| formula | symmetry | case | functional | remark | result | observed |
|---|---|---|---|---|---|---|
| tetragonal zircon VBiO4 | I4_1/amd | +0.75% biaxial strain in the (001) plane | HISS | - | lowest optical phonon frequency at Γ (imaginary shown as negative) 17.44 cm-1 | - |
| SrNiTeO6 | P312 | +3.6% biaxial strain in the (0001) plane, other dimensions held | DFT (PBEsol) | - | lowest optical phonon frequency at Γ (imaginary shown as negative) 105.1 cm-1 | - |
| GaW2C | R3m | +2.4% biaxial strain in the (0001) plane | DFT (PBEsol) | - | lowest optical phonon frequency at Γ (imaginary shown as negative) 115.3 cm-1 | - |
| TiSi2-type Al2Ru | - | - | DFT-LDA | - | lowest optical phonon frequency at Γ (imaginary shown as negative) 134.9 cm-1 | - |
| γ′-Ni3Al | Pm-3m | +3.6% biaxial strain in the (110) plane | r2SCAN meta-GGA | - | lowest optical phonon frequency at Γ (imaginary shown as negative) 190.5 cm-1 | - |
| AlIn3P2As2 | Amm2 | +1.5% uniaxial strain along [001] | r2SCAN meta-GGA | - | lowest optical phonon frequency at Γ (imaginary shown as negative) 47.22 cm-1 | - |
| ZnSn3Se4 | Amm2 | - | DFT (PBEsol) | - | lowest optical phonon frequency at Γ (imaginary shown as negative) 41.28 cm-1 | - |
| Ta2MoN3 | R32 | - | HSE12s | - | lowest optical phonon frequency at Γ (imaginary shown as negative) 185.9 cm-1 | - |
| Co2MoW2Ta | Fmm2 | - | DFT (PBEsol) | - | lowest optical phonon frequency at Γ (imaginary shown as negative) 68.37 cm-1; electron-phonon coupling strength λ 0.592; mean free path le of conduction electrons at 300 K 2.189 nm | - |
| Cd4ZnSSe4 | Imm2 | - | HSE06 hybrid DFT | - | lowest optical phonon frequency at Γ (imaginary shown as negative) 37.09 cm-1 | - |
| PdKCsCl4 | Pmmm | +3% biaxial strain in the (001) plane | DFT (PBEsol) | - | lowest optical phonon frequency at Γ (imaginary shown as negative) 56.41 cm-1; average ε∞ 2.683; mean long-wavelength refractive index 1.638 | - |
| NbNi2 | P6/mmm | at 12 GPa | r2SCAN meta-GGA | doubtful | lowest optical phonon frequency at Γ (imaginary shown as negative) -47.65 cm-1 | - |
| Au3Sr2Si | Pmm2 | - | PET-OMAD-S (machine-learned potential) | - | lowest optical phonon frequency at Γ (imaginary shown as negative) 55.36 cm-1 | - |
| AgLu2Mg | Fm-3m | - | HSE06 hybrid DFT | - | lowest optical phonon frequency at Γ (imaginary shown as negative) 69.83 cm-1 | - |
| Mn4InAl | Cmmm | - | r2SCAN meta-GGA | - | lowest optical phonon frequency at Γ (imaginary shown as negative) 163.7 cm-1 | - |
| wurtzite ZnS | - | - | r2SCAN meta-GGA | - | lowest optical phonon frequency at Γ (imaginary shown as negative) 71.91 cm-1; average ε∞ 5.380; mean long-wavelength refractive index 2.320; Δn (ne − no) 0.024 | ZnS (phase not stated): electronic permittivity 5.14 (298 K); ZnS (wurtzite, P63mc): size of the birefringence 0.02; ZnS (β, F-43m): refractive index 2.36 (single crystal, at 600 nm) |